{"compound": "Li2AgBiBr6", "space_group": "R3", "system": "+3% biaxial strain in the (0001) plane", "method": "LDA", "volume [Å³ per atom]": 25.9}
{"compound": "TaWNb2P4", "space_group": "Fmm2", "method": "HSE06", "volume [Å³ per atom]": 15.3}